First-principles data

Crystal  Case  Functional  Remark  Hf 4f7/2 XPS binding energy referred to the vacuum level of the surface before adsorption and calibrated to a single measured peak [eV]
β-Si3N4(0001) with 6.0 NH2 and 6.0 NH per nm²  Hf atom (in ClH7HfN3Si; bonded to 3 N, and to 4 N of the surface) of the adsorbed product of the step Hf-N-H* + SiH2Cl2 → Hf-N-SiH2Cl* + HCl (earlier: HfCl4 binds at N-H and loses Cl as HCl, then NH3 replaces the grafted group's Cl with NH2, releasing HCl (three times)), coverage 0.67 per nm²  r²SCAN ΔSCF on r²SCAN+rVV10 geometries  its lab check passed, but had no case like this; its calibration, in a metal, may not carry over; the product may have lower forms; less sure for a transition metal in a compound  19.35